- V2CGe in #194: DFT-PBEsol volume 11.5 Å³/atom
- lithium borocarbide in #194: DFT-r2SCAN volume 7.6 Å³/atom
- In2Ga2AsPSb2 in #3, m/n superlattice, m = 2, n = 2: DFT-r2SCAN volume 27.9 Å³/atom
- NiMoAs2 in #194: optPBE-vdW volume 15.8 Å³/atom